hexagonal SrGaAsO (space group #186) by r2SCAN => formation energy per atom -1.80 eV atom⁻¹
tetragonal ScTi2Os3 (space group #123) by r2SCAN => density 12.95 g/cc, decomposition energy (negative if stable) 8 meV per atom, cohesion energy 6.97 eV atom⁻¹, electronic density of states at the Fermi level N(E_F) 0.38 per eV per atom
hexagonal Nb2SnB (space group #194) by r2SCAN => density 7.98 g/cc, decomposition energy (negative if stable) 29 meV per atom, cohesion energy 6.06 eV atom⁻¹, electronic density of states at the Fermi level N(E_F) 0.51 per eV per atom
trigonal ScHf3B2N3 (space group #156) by PBEsol, fully quasi-harmonic => fully quasi-harmonic average linear thermal expansivity at 300 K using the PBEsol functional 6.3 ppm/K